Relaxed structures from a DFT study of Al at the coincidence interface of Mo(110) with two sheets of graphene

They can include metastable forms and reference structures, such as a clean host or a free molecule. Learned potentials proposed many of the starting structures, and made any amorphous part.

A slab (AlC88Mo96), relaxed in r2SCAN+rVV10 with the first 60 atoms held:
185
Lattice="1.8149 10.2666 0 -9.9819 5.1333 0 0 0 30.06" pbc="T T F"
C -5.473 10.73 9.573
C -4.086 11.024 9.614
C -4.894 8.398 9.722
C -5.863 9.403 9.737
C -6.438 11.729 9.739
C -3.52 8.694 9.757
C -3.122 10.023 9.778
C -3.699 12.345 9.825
C -6.036 13.057 9.795
C -4.665 13.352 9.801
C -5.284 7.086 10
C -2.564 7.698 10.038
C -6.088 4.4 10.061
C -4.325 6.07 10.112
C -2.96 6.374 10.145
C -7.204 9.109 10.107
C -1.772 10.313 10.148
C -7.791 11.437 10.077
C -6.99 14.052 10.092
C -4.173 2.376 10.19
C -4.732 4.732 10.185
C -8.411 5.111 10.191
C -7.046 5.419 10.156
C -6.639 6.76 10.165
C 1.209 7.289 10.248
C -1.184 7.99 10.241
C -8.188 10.099 10.226
C -3.769 3.719 10.337
C -2.386 4.034 10.342
C 0.403 4.657 10.347
C -1.989 5.363 10.343
C -0.193 6.996 10.321
C -8.987 7.451 10.337
C -7.604 7.77 10.289
C -0.783 9.33 10.274
C -1.373 11.651 10.318
C -8.371 13.76 10.276
C -1.795 1.696 10.385
C 0.005 3.324 10.447
C -0.593 5.658 10.414
C -9.383 6.122 10.379
C 0.618 9.624 10.358
C -0.797 0.695 10.466
C -1.396 3.029 10.454
Mo -7.962 4.524 12.526
Mo -5.227 4.489 12.514
Mo -3.43 7.044 12.519
Mo -6.158 7.075 12.505
Mo -7.042 9.609 12.515
Mo -7.939 12.18 12.54
Mo -2.529 12.222 12.537
Mo -1.604 1.899 12.626
Mo -2.489 4.467 12.597
Mo 0.206 4.518 12.61
Mo -8.897 7.095 12.6
Mo -0.707 7.073 12.592
Mo -4.327 9.641 12.594
Mo -1.64 9.649 12.56
Mo 1.114 9.608 12.603
Mo -5.235 12.199 12.588
Al -3.985 11.025 4.466
C -4.479 9.635 6.519
C -5.465 10.65 6.505
C -5.057 11.988 6.542
C -4.881 8.306 6.603
C -2.116 8.939 6.629
C -3.094 9.947 6.566
C -6.84 10.342 6.576
C -7.811 11.352 6.627
C -3.675 12.296 6.646
C -7.408 12.683 6.623
C -6.037 12.996 6.607
C -7.447 4.049 6.739
C -3.899 7.308 6.698
C -2.523 7.614 6.688
C -6.253 8.01 6.707
C 0.227 8.246 6.721
C -7.233 9.017 6.708
C -0.748 9.252 6.716
C -2.69 11.283 6.659
C -8.382 13.687 6.725
C -5.091 3.354 6.782
C -6.073 4.355 6.793
C -8.423 5.051 6.848
C -5.672 5.681 6.834
C 0.803 5.912 6.757
C -4.298 5.987 6.827
C -1.547 6.612 6.797
C -6.651 6.688 6.829
C -0.175 6.918 6.751
C -0.347 10.578 6.826
C -1.322 11.587 6.823
C -7.981 15.012 6.839
C -0.791 0.616 6.924
C -2.742 2.646 6.949
C -3.722 3.654 6.911
C 0.405 4.588 6.888
C -3.32 4.982 6.917
C -1.947 5.288 6.921
C -8.022 6.38 6.907
C -8.598 8.715 6.876
C -0.39 1.945 7.008
C -1.37 2.952 7.023
C -0.967 4.283 6.984
C -8.999 7.386 6.965
Mo -6.163 3.214 14.708
Mo -3.447 3.211 14.74
Mo -7.05 5.777 14.701
Mo -4.333 5.789 14.698
Mo -2.513 8.336 14.732
Mo 0.204 8.344 14.741
Mo -7.935 8.355 14.732
Mo -5.223 8.352 14.702
Mo -8.848 10.924 14.735
Mo -6.142 10.929 14.714
Mo -3.435 10.902 14.724
Mo -0.723 10.903 14.747
Mo -7.059 13.487 14.734
Mo -0.7 3.215 14.78
Mo -9.771 5.779 14.768
Mo -1.61 5.782 14.761
Mo -1.616 1.931 16.973
Mo -7.955 4.494 16.957
Mo -5.245 4.501 16.956
Mo -2.526 4.502 16.963
Mo 0.214 4.497 16.97
Mo -8.858 7.06 16.963
Mo -6.141 7.062 16.954
Mo -3.43 7.067 16.956
Mo -0.698 7.06 16.97
Mo -7.047 9.63 16.96
Mo -4.334 9.631 16.953
Mo -1.614 9.627 16.967
Mo 1.109 9.633 16.971
Mo -7.957 12.2 16.965
Mo -5.238 12.197 16.955
Mo -2.524 12.199 16.964
Mo -6.148 3.216 19.192
Mo -3.429 3.215 19.193
Mo -0.701 3.213 19.19
Mo -9.775 5.78 19.191
Mo -7.053 5.781 19.192
Mo -4.333 5.78 19.192
Mo -1.61 5.78 19.19
Mo -7.957 8.346 19.193
Mo -5.238 8.345 19.191
Mo -2.519 8.347 19.189
Mo 0.205 8.346 19.197
Mo -8.865 10.912 19.197
Mo -6.144 10.913 19.19
Mo -3.428 10.914 19.191
Mo -0.706 10.914 19.198
Mo -7.052 13.479 19.19
Mo -1.609 1.929 21.426
Mo -7.961 4.498 21.427
Mo -5.24 4.497 21.426
Mo -2.517 4.495 21.427
Mo 0.206 4.497 21.426
Mo -8.869 7.064 21.427
Mo -6.145 7.063 21.426
Mo -3.425 7.061 21.426
Mo -0.703 7.064 21.428
Mo -7.053 9.628 21.426
Mo -4.331 9.629 21.425
Mo -1.61 9.631 21.427
Mo 1.114 9.629 21.428
Mo -7.961 12.195 21.427
Mo -5.24 12.197 21.425
Mo -2.519 12.198 21.426
Mo -6.148 3.213 23.557
Mo -3.425 3.214 23.554
Mo -0.702 3.213 23.555
Mo -9.777 5.78 23.555
Mo -7.055 5.778 23.556
Mo -4.331 5.781 23.556
Mo -1.61 5.779 23.555
Mo -7.961 8.345 23.554
Mo -5.238 8.345 23.556
Mo -2.519 8.347 23.556
Mo 0.206 8.346 23.555
Mo -8.868 10.911 23.554
Mo -6.145 10.912 23.555
Mo -3.426 10.913 23.555
Mo -0.703 10.914 23.554
Mo -7.053 13.478 23.556

A slab (AlC88Mo96), relaxed in r2SCAN+rVV10 with the first 60 atoms held:
185
Lattice="1.8149 10.2666 0 -9.9819 5.1333 0 0 0 30.06" pbc="T T F"
C -5.473 10.73 9.573
C -4.086 11.024 9.614
C -4.894 8.398 9.722
C -5.863 9.403 9.737
C -6.438 11.729 9.739
C -3.52 8.694 9.757
C -3.122 10.023 9.778
C -3.699 12.345 9.825
C -6.036 13.057 9.795
C -4.665 13.352 9.801
C -5.284 7.086 10
C -2.564 7.698 10.038
C -6.088 4.4 10.061
C -4.325 6.07 10.112
C -2.96 6.374 10.145
C -7.204 9.109 10.107
C -1.772 10.313 10.148
C -7.791 11.437 10.077
C -6.99 14.052 10.092
C -4.173 2.376 10.19
C -4.732 4.732 10.185
C -8.411 5.111 10.191
C -7.046 5.419 10.156
C -6.639 6.76 10.165
C 1.209 7.289 10.248
C -1.184 7.99 10.241
C -8.188 10.099 10.226
C -3.769 3.719 10.337
C -2.386 4.034 10.342
C 0.403 4.657 10.347
C -1.989 5.363 10.343
C -0.193 6.996 10.321
C -8.987 7.451 10.337
C -7.604 7.77 10.289
C -0.783 9.33 10.274
C -1.373 11.651 10.318
C -8.371 13.76 10.276
C -1.795 1.696 10.385
C 0.005 3.324 10.447
C -0.593 5.658 10.414
C -9.383 6.122 10.379
C 0.618 9.624 10.358
C -0.797 0.695 10.466
C -1.396 3.029 10.454
Mo -7.962 4.524 12.526
Mo -5.227 4.489 12.514
Mo -3.43 7.044 12.519
Mo -6.158 7.075 12.505
Mo -7.042 9.609 12.515
Mo -7.939 12.18 12.54
Mo -2.529 12.222 12.537
Mo -1.604 1.899 12.626
Mo -2.489 4.467 12.597
Mo 0.206 4.518 12.61
Mo -8.897 7.095 12.6
Mo -0.707 7.073 12.592
Mo -4.327 9.641 12.594
Mo -1.64 9.649 12.56
Mo 1.114 9.608 12.603
Mo -5.235 12.199 12.588
Al -3.27 8.583 4.542
C -4.321 9.73 6.515
C -6.675 10.425 6.544
C -5.303 10.74 6.475
C -4.894 12.066 6.537
C -4.727 8.395 6.62
C -2.938 10.043 6.592
C -7.65 11.432 6.603
C -7.246 12.761 6.623
C -5.873 13.069 6.619
C 0.963 5.99 6.735
C -0.013 6.996 6.748
C -3.744 7.384 6.729
C -2.361 7.692 6.719
C -6.101 8.09 6.699
C 0.39 8.325 6.735
C -1.956 9.029 6.668
C -7.075 9.099 6.68
C -0.582 9.335 6.75
C -2.536 11.371 6.674
C -3.52 12.371 6.654
C -8.22 13.765 6.741
C -4.938 3.425 6.811
C -7.289 4.125 6.767
C -5.918 4.43 6.825
C -1.383 6.685 6.807
C -6.495 6.767 6.838
C -3.567 3.729 6.941
C 0.563 4.667 6.869
C -8.264 5.128 6.875
C -3.165 5.058 6.941
C -1.788 5.364 6.932
C -5.517 5.758 6.858
C -4.144 6.059 6.853
C -7.864 6.459 6.92
C -8.439 8.795 6.856
C -0.189 10.66 6.863
C -1.171 11.667 6.856
C -7.822 15.09 6.867
C -0.632 0.696 6.955
C -0.23 2.026 7.027
C -2.586 2.724 6.979
C -1.211 3.031 7.041
C -0.808 4.361 6.985
C -8.839 7.467 6.967
Mo -6.163 3.215 14.708
Mo -3.447 3.212 14.74
Mo -7.05 5.777 14.701
Mo -4.333 5.79 14.697
Mo -2.513 8.336 14.732
Mo 0.204 8.344 14.74
Mo -7.935 8.355 14.732
Mo -5.224 8.353 14.702
Mo -8.848 10.924 14.735
Mo -6.143 10.929 14.714
Mo -3.435 10.903 14.724
Mo -0.723 10.904 14.747
Mo -7.059 13.488 14.734
Mo -0.7 3.216 14.78
Mo -9.772 5.78 14.768
Mo -1.61 5.782 14.761
Mo -1.616 1.932 16.973
Mo -7.956 4.495 16.957
Mo -5.245 4.502 16.956
Mo -2.526 4.503 16.963
Mo 0.214 4.498 16.97
Mo -8.859 7.061 16.963
Mo -6.141 7.063 16.954
Mo -3.431 7.068 16.955
Mo -0.698 7.061 16.969
Mo -7.048 9.631 16.96
Mo -4.335 9.632 16.953
Mo -1.614 9.628 16.967
Mo 1.109 9.634 16.971
Mo -7.958 12.201 16.964
Mo -5.238 12.198 16.955
Mo -2.525 12.2 16.964
Mo -6.149 3.218 19.192
Mo -3.429 3.216 19.193
Mo -0.702 3.215 19.19
Mo -9.775 5.782 19.191
Mo -7.053 5.782 19.192
Mo -4.333 5.782 19.192
Mo -1.611 5.781 19.191
Mo -7.957 8.348 19.193
Mo -5.238 8.347 19.191
Mo -2.519 8.349 19.19
Mo 0.205 8.348 19.197
Mo -8.865 10.914 19.197
Mo -6.144 10.914 19.191
Mo -3.428 10.916 19.191
Mo -0.706 10.916 19.198
Mo -7.052 13.481 19.19
Mo -1.609 1.931 21.426
Mo -7.961 4.5 21.427
Mo -5.24 4.499 21.426
Mo -2.517 4.497 21.427
Mo 0.205 4.499 21.426
Mo -8.869 7.066 21.427
Mo -6.145 7.065 21.426
Mo -3.425 7.063 21.426
Mo -0.703 7.066 21.428
Mo -7.053 9.63 21.426
Mo -4.331 9.631 21.425
Mo -1.61 9.633 21.427
Mo 1.114 9.631 21.428
Mo -7.961 12.197 21.428
Mo -5.24 12.199 21.425
Mo -2.519 12.2 21.426
Mo -6.148 3.216 23.557
Mo -3.425 3.216 23.555
Mo -0.702 3.215 23.555
Mo -9.777 5.782 23.555
Mo -7.055 5.78 23.556
Mo -4.331 5.783 23.556
Mo -1.609 5.782 23.555
Mo -7.961 8.347 23.554
Mo -5.238 8.348 23.556
Mo -2.519 8.35 23.556
Mo 0.206 8.348 23.555
Mo -8.868 10.914 23.554
Mo -6.145 10.914 23.555
Mo -3.426 10.916 23.555
Mo -0.703 10.916 23.554
Mo -7.053 13.481 23.556

A slab (AlC88Mo96), relaxed in r2SCAN+rVV10 with the first 60 atoms held:
185
Lattice="1.8149 10.2666 0 -9.9819 5.1333 0 0 0 30.06" pbc="T T F"
C -5.473 10.73 9.573
C -4.086 11.024 9.614
C -4.894 8.398 9.722
C -5.863 9.403 9.737
C -6.438 11.729 9.739
C -3.52 8.694 9.757
C -3.122 10.023 9.778
C -3.699 12.345 9.825
C -6.036 13.057 9.795
C -4.665 13.352 9.801
C -5.284 7.086 10
C -2.564 7.698 10.038
C -6.088 4.4 10.061
C -4.325 6.07 10.112
C -2.96 6.374 10.145
C -7.204 9.109 10.107
C -1.772 10.313 10.148
C -7.791 11.437 10.077
C -6.99 14.052 10.092
C -4.173 2.376 10.19
C -4.732 4.732 10.185
C -8.411 5.111 10.191
C -7.046 5.419 10.156
C -6.639 6.76 10.165
C 1.209 7.289 10.248
C -1.184 7.99 10.241
C -8.188 10.099 10.226
C -3.769 3.719 10.337
C -2.386 4.034 10.342
C 0.403 4.657 10.347
C -1.989 5.363 10.343
C -0.193 6.996 10.321
C -8.987 7.451 10.337
C -7.604 7.77 10.289
C -0.783 9.33 10.274
C -1.373 11.651 10.318
C -8.371 13.76 10.276
C -1.795 1.696 10.385
C 0.005 3.324 10.447
C -0.593 5.658 10.414
C -9.383 6.122 10.379
C 0.618 9.624 10.358
C -0.797 0.695 10.466
C -1.396 3.029 10.454
Mo -7.962 4.524 12.526
Mo -5.227 4.489 12.514
Mo -3.43 7.044 12.519
Mo -6.158 7.075 12.505
Mo -7.042 9.609 12.515
Mo -7.939 12.18 12.54
Mo -2.529 12.222 12.537
Mo -1.604 1.899 12.626
Mo -2.489 4.467 12.597
Mo 0.206 4.518 12.61
Mo -8.897 7.095 12.6
Mo -0.707 7.073 12.592
Mo -4.327 9.641 12.594
Mo -1.64 9.649 12.56
Mo 1.114 9.608 12.603
Mo -5.235 12.199 12.588
Al -4.985 6.592 4.714
C -4.163 9.413 6.517
C -5.146 10.415 6.475
C -4.743 11.745 6.503
C -4.565 8.086 6.648
C -2.789 9.715 6.567
C -6.523 10.107 6.564
C -2.388 11.043 6.636
C -7.501 11.111 6.607
C -3.369 12.048 6.611
C -7.099 12.442 6.59
C -5.725 12.748 6.572
C -7.14 3.804 6.717
C -2.206 7.38 6.743
C -5.947 7.781 6.75
C 0.536 8.006 6.718
C -1.811 8.708 6.658
C -6.927 8.787 6.719
C -0.441 9.014 6.722
C -8.074 13.446 6.698
C -4.787 3.101 6.775
C -5.769 4.102 6.794
C -8.118 4.809 6.831
C -1.235 6.373 6.841
C 0.136 6.677 6.766
C -3.581 7.076 6.77
C -0.042 10.341 6.815
C -8.868 10.805 6.759
C -1.022 11.345 6.81
C -7.675 14.772 6.813
C -0.485 0.377 6.906
C -2.438 2.403 6.948
C -3.417 3.407 6.924
C 0.714 4.348 6.9
C -5.367 5.432 6.865
C -3.984 5.744 6.892
C -7.722 6.137 6.914
C -6.35 6.449 6.868
C -8.291 8.477 6.887
C -0.085 1.705 7.004
C -1.064 2.712 7.029
C -0.659 4.042 7.005
C -3.008 4.734 6.961
C -1.636 5.047 6.963
C -8.693 7.148 6.971
Mo -6.163 3.215 14.708
Mo -3.447 3.212 14.739
Mo -7.05 5.777 14.701
Mo -4.333 5.789 14.697
Mo -2.513 8.336 14.732
Mo 0.204 8.344 14.74
Mo -7.935 8.355 14.732
Mo -5.224 8.353 14.702
Mo -8.848 10.924 14.735
Mo -6.143 10.929 14.714
Mo -3.435 10.903 14.724
Mo -0.723 10.904 14.747
Mo -7.059 13.488 14.734
Mo -0.7 3.216 14.78
Mo -9.772 5.78 14.768
Mo -1.611 5.782 14.76
Mo -1.616 1.932 16.972
Mo -7.956 4.495 16.957
Mo -5.245 4.502 16.955
Mo -2.526 4.503 16.963
Mo 0.214 4.498 16.97
Mo -8.859 7.061 16.963
Mo -6.141 7.063 16.954
Mo -3.431 7.068 16.955
Mo -0.698 7.061 16.969
Mo -7.048 9.631 16.96
Mo -4.335 9.632 16.953
Mo -1.615 9.628 16.967
Mo 1.109 9.633 16.971
Mo -7.958 12.2 16.964
Mo -5.238 12.198 16.954
Mo -2.525 12.2 16.964
Mo -6.149 3.218 19.192
Mo -3.429 3.216 19.193
Mo -0.702 3.215 19.19
Mo -9.775 5.782 19.191
Mo -7.053 5.782 19.192
Mo -4.333 5.782 19.191
Mo -1.611 5.781 19.19
Mo -7.957 8.348 19.193
Mo -5.238 8.346 19.191
Mo -2.519 8.349 19.189
Mo 0.205 8.348 19.196
Mo -8.866 10.914 19.197
Mo -6.144 10.914 19.19
Mo -3.428 10.916 19.191
Mo -0.706 10.916 19.198
Mo -7.053 13.481 19.19
Mo -1.61 1.931 21.426
Mo -7.961 4.5 21.426
Mo -5.241 4.498 21.426
Mo -2.518 4.497 21.426
Mo 0.205 4.499 21.426
Mo -8.869 7.066 21.427
Mo -6.146 7.065 21.425
Mo -3.425 7.063 21.425
Mo -0.703 7.066 21.428
Mo -7.053 9.63 21.426
Mo -4.331 9.631 21.425
Mo -1.611 9.633 21.427
Mo 1.113 9.631 21.428
Mo -7.961 12.197 21.427
Mo -5.24 12.199 21.425
Mo -2.519 12.2 21.426
Mo -6.148 3.216 23.556
Mo -3.425 3.216 23.554
Mo -0.702 3.215 23.555
Mo -9.777 5.782 23.555
Mo -7.055 5.78 23.555
Mo -4.331 5.783 23.555
Mo -1.61 5.781 23.554
Mo -7.961 8.347 23.554
Mo -5.239 8.348 23.556
Mo -2.519 8.35 23.555
Mo 0.205 8.348 23.555
Mo -8.868 10.913 23.554
Mo -6.145 10.914 23.555
Mo -3.426 10.916 23.555
Mo -0.703 10.916 23.554
Mo -7.053 13.481 23.556

A slab (AlC88Mo96), relaxed in r2SCAN+rVV10 with the first 60 atoms held:
185
Lattice="1.8149 10.2666 0 -9.9819 5.1333 0 0 0 30.06" pbc="T T F"
C -5.473 10.73 9.573
C -4.086 11.024 9.614
C -4.894 8.398 9.722
C -5.863 9.403 9.737
C -6.438 11.729 9.739
C -3.52 8.694 9.757
C -3.122 10.023 9.778
C -3.699 12.345 9.825
C -6.036 13.057 9.795
C -4.665 13.352 9.801
C -5.284 7.086 10
C -2.564 7.698 10.038
C -6.088 4.4 10.061
C -4.325 6.07 10.112
C -2.96 6.374 10.145
C -7.204 9.109 10.107
C -1.772 10.313 10.148
C -7.791 11.437 10.077
C -6.99 14.052 10.092
C -4.173 2.376 10.19
C -4.732 4.732 10.185
C -8.411 5.111 10.191
C -7.046 5.419 10.156
C -6.639 6.76 10.165
C 1.209 7.289 10.248
C -1.184 7.99 10.241
C -8.188 10.099 10.226
C -3.769 3.719 10.337
C -2.386 4.034 10.342
C 0.403 4.657 10.347
C -1.989 5.363 10.343
C -0.193 6.996 10.321
C -8.987 7.451 10.337
C -7.604 7.77 10.289
C -0.783 9.33 10.274
C -1.373 11.651 10.318
C -8.371 13.76 10.276
C -1.795 1.696 10.385
C 0.005 3.324 10.447
C -0.593 5.658 10.414
C -9.383 6.122 10.379
C 0.618 9.624 10.358
C -0.797 0.695 10.466
C -1.396 3.029 10.454
Mo -7.962 4.524 12.526
Mo -5.227 4.489 12.514
Mo -3.43 7.044 12.519
Mo -6.158 7.075 12.505
Mo -7.042 9.609 12.515
Mo -7.939 12.18 12.54
Mo -2.529 12.222 12.537
Mo -1.604 1.899 12.626
Mo -2.489 4.467 12.597
Mo 0.206 4.518 12.61
Mo -8.897 7.095 12.6
Mo -0.707 7.073 12.592
Mo -4.327 9.641 12.594
Mo -1.64 9.649 12.56
Mo 1.114 9.608 12.603
Mo -5.235 12.199 12.588
Al 0.397 2.689 4.922
C -4.005 9.078 6.54
C -4.984 10.085 6.488
C -4.581 11.418 6.49
C -5.561 12.423 6.548
C -2.632 9.386 6.577
C -6.356 9.779 6.591
C -2.231 10.717 6.629
C -7.336 10.787 6.631
C -3.209 11.724 6.593
C -6.935 12.116 6.584
C 0.695 7.681 6.729
C -4.405 7.752 6.67
C -1.657 8.381 6.677
C -0.285 8.687 6.729
C -7.913 13.119 6.688
C -5.161 13.747 6.682
C -4.627 2.781 6.752
C -5.605 3.786 6.766
C -7.952 4.481 6.803
C 0.295 6.356 6.801
C -3.43 6.749 6.785
C -2.057 7.055 6.772
C -5.775 7.447 6.762
C -6.748 8.456 6.75
C 0.115 10.012 6.81
C -8.703 10.49 6.797
C -0.867 11.019 6.803
C -7.512 14.443 6.793
C -2.289 2.077 6.949
C -3.262 3.086 6.919
C -5.203 5.112 6.856
C -3.832 5.423 6.89
C -7.546 5.804 6.905
C -6.176 6.12 6.86
C -1.08 6.053 6.88
C -8.116 8.15 6.927
C -9.104 9.165 6.948
C 1.488 10.308 6.896
C 0.075 1.369 7.013
C -2.859 4.418 6.972
C -1.487 4.731 6.998
C -8.521 6.812 6.992
C -0.913 2.384 7.051
C -0.506 3.724 7.051
Mo -6.164 3.214 14.708
Mo -3.447 3.212 14.739
Mo -7.05 5.777 14.7
Mo -4.333 5.789 14.697
Mo -2.513 8.336 14.732
Mo 0.204 8.344 14.74
Mo -7.935 8.355 14.731
Mo -5.224 8.352 14.702
Mo -8.848 10.924 14.734
Mo -6.143 10.929 14.714
Mo -3.435 10.903 14.724
Mo -0.723 10.903 14.747
Mo -7.06 13.487 14.733
Mo -0.7 3.216 14.779
Mo -9.772 5.779 14.767
Mo -1.611 5.782 14.76
Mo -1.616 1.932 16.972
Mo -7.956 4.495 16.957
Mo -5.245 4.502 16.955
Mo -2.526 4.503 16.962
Mo 0.214 4.497 16.969
Mo -8.859 7.061 16.963
Mo -6.141 7.063 16.954
Mo -3.431 7.068 16.955
Mo -0.698 7.061 16.969
Mo -7.048 9.631 16.96
Mo -4.335 9.632 16.952
Mo -1.615 9.628 16.966
Mo 1.109 9.633 16.97
Mo -7.957 12.2 16.964
Mo -5.238 12.197 16.954
Mo -2.525 12.2 16.963
Mo -6.149 3.217 19.191
Mo -3.429 3.216 19.193
Mo -0.702 3.215 19.189
Mo -9.775 5.781 19.191
Mo -7.053 5.782 19.191
Mo -4.333 5.781 19.191
Mo -1.611 5.781 19.19
Mo -7.957 8.348 19.192
Mo -5.238 8.346 19.19
Mo -2.519 8.348 19.189
Mo 0.205 8.348 19.196
Mo -8.866 10.914 19.196
Mo -6.144 10.914 19.19
Mo -3.428 10.916 19.191
Mo -0.706 10.915 19.197
Mo -7.053 13.481 19.189
Mo -1.61 1.931 21.426
Mo -7.961 4.5 21.426
Mo -5.241 4.498 21.425
Mo -2.518 4.497 21.426
Mo 0.205 4.499 21.425
Mo -8.869 7.066 21.426
Mo -6.146 7.065 21.425
Mo -3.425 7.063 21.425
Mo -0.703 7.066 21.427
Mo -7.053 9.629 21.425
Mo -4.331 9.631 21.424
Mo -1.61 9.632 21.427
Mo 1.114 9.63 21.427
Mo -7.961 12.197 21.427
Mo -5.24 12.199 21.424
Mo -2.519 12.2 21.426
Mo -6.148 3.216 23.556
Mo -3.425 3.216 23.554
Mo -0.702 3.215 23.555
Mo -9.777 5.782 23.554
Mo -7.055 5.78 23.555
Mo -4.331 5.783 23.555
Mo -1.61 5.781 23.554
Mo -7.961 8.347 23.553
Mo -5.238 8.348 23.555
Mo -2.519 8.349 23.555
Mo 0.205 8.348 23.554
Mo -8.868 10.913 23.553
Mo -6.145 10.914 23.554
Mo -3.426 10.915 23.554
Mo -0.703 10.916 23.554
Mo -7.053 13.48 23.555

A slab (C88Mo96), relaxed in r2SCAN+rVV10 with the first 60 atoms held:
184
Lattice="1.8149 10.2666 0 -9.9819 5.1333 0 0 0 30.06" pbc="T T F"
C -5.473 10.73 9.573
C -4.086 11.024 9.614
C -4.894 8.398 9.722
C -5.863 9.403 9.737
C -6.438 11.729 9.739
C -3.52 8.694 9.757
C -3.122 10.023 9.778
C -3.699 12.345 9.825
C -6.036 13.057 9.795
C -4.665 13.352 9.801
C -5.284 7.086 10
C -2.564 7.698 10.038
C -6.088 4.4 10.061
C -4.325 6.07 10.112
C -2.96 6.374 10.145
C -7.204 9.109 10.107
C -1.772 10.313 10.148
C -7.791 11.437 10.077
C -6.99 14.052 10.092
C -4.173 2.376 10.19
C -4.732 4.732 10.185
C -8.411 5.111 10.191
C -7.046 5.419 10.156
C -6.639 6.76 10.165
C 1.209 7.289 10.248
C -1.184 7.99 10.241
C -8.188 10.099 10.226
C -3.769 3.719 10.337
C -2.386 4.034 10.342
C 0.403 4.657 10.347
C -1.989 5.363 10.343
C -0.193 6.996 10.321
C -8.987 7.451 10.337
C -7.604 7.77 10.289
C -0.783 9.33 10.274
C -1.373 11.651 10.318
C -8.371 13.76 10.276
C -1.795 1.696 10.385
C 0.005 3.324 10.447
C -0.593 5.658 10.414
C -9.383 6.122 10.379
C 0.618 9.624 10.358
C -0.797 0.695 10.466
C -1.396 3.029 10.454
Mo -7.962 4.524 12.526
Mo -5.227 4.489 12.514
Mo -3.43 7.044 12.519
Mo -6.158 7.075 12.505
Mo -7.042 9.609 12.515
Mo -7.939 12.18 12.54
Mo -2.529 12.222 12.537
Mo -1.604 1.899 12.626
Mo -2.489 4.467 12.597
Mo 0.206 4.518 12.61
Mo -8.897 7.095 12.6
Mo -0.707 7.073 12.592
Mo -4.327 9.641 12.594
Mo -1.64 9.649 12.56
Mo 1.114 9.608 12.603
Mo -5.235 12.199 12.588
C -4.166 9.341 6.532
C -5.147 10.348 6.493
C -4.742 11.679 6.531
C -4.568 8.013 6.63
C -2.791 9.649 6.6
C -6.522 10.04 6.57
C -7.5 11.047 6.629
C -3.369 11.984 6.638
C -7.097 12.377 6.628
C -5.723 12.684 6.601
C -7.137 3.743 6.73
C -3.59 7.01 6.742
C -5.941 7.709 6.71
C -1.815 8.643 6.693
C -6.921 8.715 6.7
C -2.39 10.978 6.673
C -8.073 13.382 6.745
C -4.786 3.042 6.783
C -5.765 4.048 6.789
C -8.114 4.746 6.841
C -5.364 5.377 6.839
C -1.239 6.31 6.847
C -6.341 6.384 6.826
C 0.134 6.614 6.793
C -2.217 7.315 6.75
C 0.536 7.943 6.767
C -0.443 8.95 6.775
C -8.869 10.741 6.772
C -1.023 11.282 6.847
C -7.672 14.708 6.848
C -0.484 0.313 6.94
C -3.417 3.348 6.921
C 0.714 4.283 6.893
C -3.015 4.678 6.94
C -3.991 5.684 6.852
C -7.712 6.076 6.896
C -8.288 8.411 6.867
C -0.043 10.276 6.863
C -0.082 1.642 7.01
C -2.438 2.342 6.961
C -1.063 2.648 7.03
C -0.659 3.979 6.995
C -1.64 4.984 6.951
C -8.689 7.083 6.956
Mo -6.162 3.214 14.708
Mo -3.446 3.211 14.739
Mo -7.049 5.777 14.7
Mo -4.332 5.788 14.697
Mo -2.512 8.335 14.732
Mo 0.205 8.343 14.74
Mo -7.934 8.354 14.732
Mo -5.223 8.352 14.702
Mo -8.847 10.923 14.734
Mo -6.142 10.928 14.714
Mo -3.434 10.902 14.724
Mo -0.722 10.903 14.747
Mo -7.058 13.486 14.734
Mo -0.699 3.215 14.78
Mo -9.771 5.778 14.767
Mo -1.609 5.782 14.76
Mo -1.614 1.93 16.972
Mo -7.953 4.493 16.957
Mo -5.243 4.5 16.955
Mo -2.524 4.502 16.963
Mo 0.216 4.496 16.969
Mo -8.856 7.06 16.963
Mo -6.139 7.061 16.954
Mo -3.428 7.067 16.955
Mo -0.696 7.059 16.969
Mo -7.045 9.629 16.96
Mo -4.332 9.63 16.953
Mo -1.612 9.627 16.967
Mo 1.111 9.632 16.971
Mo -7.955 12.199 16.964
Mo -5.236 12.196 16.954
Mo -2.522 12.198 16.964
Mo -6.145 3.216 19.193
Mo -3.425 3.214 19.194
Mo -0.698 3.213 19.191
Mo -9.771 5.78 19.192
Mo -7.05 5.78 19.192
Mo -4.329 5.78 19.192
Mo -1.607 5.779 19.191
Mo -7.953 8.346 19.193
Mo -5.234 8.345 19.191
Mo -2.516 8.347 19.19
Mo 0.209 8.346 19.197
Mo -8.862 10.912 19.197
Mo -6.14 10.912 19.191
Mo -3.424 10.914 19.192
Mo -0.702 10.914 19.198
Mo -7.049 13.479 19.191
Mo -1.605 1.929 21.427
Mo -7.957 4.498 21.427
Mo -5.236 4.496 21.427
Mo -2.513 4.495 21.428
Mo 0.21 4.496 21.427
Mo -8.864 7.064 21.428
Mo -6.141 7.062 21.426
Mo -3.421 7.061 21.427
Mo -0.698 7.063 21.429
Mo -7.048 9.627 21.427
Mo -4.327 9.629 21.426
Mo -1.606 9.63 21.428
Mo 1.118 9.628 21.429
Mo -7.956 12.195 21.428
Mo -5.236 12.197 21.426
Mo -2.514 12.198 21.427
Mo -6.143 3.214 23.558
Mo -3.42 3.214 23.556
Mo -0.697 3.213 23.557
Mo -9.772 5.78 23.556
Mo -7.05 5.778 23.557
Mo -4.326 5.781 23.557
Mo -1.604 5.779 23.556
Mo -7.956 8.345 23.555
Mo -5.233 8.346 23.557
Mo -2.513 8.347 23.557
Mo 0.211 8.346 23.556
Mo -8.863 10.912 23.555
Mo -6.14 10.912 23.556
Mo -3.421 10.914 23.556
Mo -0.698 10.914 23.556
Mo -7.047 13.478 23.557
